Calculated properties

Hf4AuZnC2 in P-6m2, (11-20) surface plane, film thickness 4.9 Å / HSE06 / electron work function: 3.4 eV
ScGa2AlN4 in P-4m2, neutral Sc vacancy, 32-atom cell, from the pure elements / HSE06 (remark: doubtful: it includes the strain energy of another functional's geometry) / E_f: 9.9 eV
Pb2CdSnTe4 in R3m, neutral Pb monovacancy (site 1 of 2), 32-site supercell / PBEsol / calculated largest spacing between adjacent energy levels near the Fermi level: 0.251 eV / calculated electronic gap between occupied and empty levels: 0.000 eV
SrLaAg2Ge2 in P-3m1, neutral La monovacancy, relative to the pure elements, supercell of 24 atoms / PET-OMat-S (machine-learned potential) / E_f: 4.2 eV